Simulation summary

wolframite-type indium niobate
functional: PBEsol
calculated bandgap energy: 3.22 eV

(10-10) WCoGe surface (No. 189), thickness t = 5.2 Å
functional: HSE06
remark: doubtful
workfunction: 4.54 eV

Ga2AlNP2 (No. 8)
functional: LDA
calculated E_LUMO − E_HOMO: 0.000 eV

Au8Al (C2/m)
functional: r2SCAN
volume per atom: 17.2 A^3/atom